Calculated properties

compound	symmetry	system	theory	remark	result
In2GaSbAs2	P3m1	In_i^0 center, 24-atom cell, from the pure elements	PBEsol+D3(BJ)	doubtful: it includes the strain energy of another functional's geometry	formation energy 1.0 eV
ZrVF6	I4/mmm	Ta substituting for Zr, 1 in 4	GGA-PBEsol	-	substitution energy 4.1 eV